crystal	symmetry	system	theory	remark	surface energy σ [J/m2]
Sc4AlN5 (010) surface	Immm	6.7 Å film	LAK	doubtful: it includes the strain energy of another functional's geometry	1.19
FeCoB (110) surface	Fmmm	7.1 Å film	DFT (PBEsol)	-	2.98
ZrSiC2 (11-20) surface	P3m1	6.6 Å film	PET-OMat-S (machine-learned potential)	doubtful: the cells may differ in a second way, such as a distortion that only some of them made, so their differences needn't come from the stated change	1.18
TiWTe8	P422	(110) surface, 9.1 Å film	SCAN	doubtful: it includes the strain energy of another functional's geometry	0.21
CoCuSi4 (11-20) surface	R-3m	7.7 Å film	DFT (PBE)	doubtful: it includes the strain energy of another functional's geometry	1.04
InGaNAs (11-20) surface	P3m1	7.5 Å film	DFT (PBEsol)	-	0.53
rhombohedral GeSe (11-20) surface	-	3.9 Å film	MACE-MPA-0 (machine-learned potential)	-	0.12
beta-Ga2Se3	Cc	(010) surface, 11.7 Å film	DFT-LDA	doubtful: it includes the strain energy of another functional's geometry	0.51